SrIn2P2 [P63/mmc]; SCAN; computed E_g^dir: 0.732 eV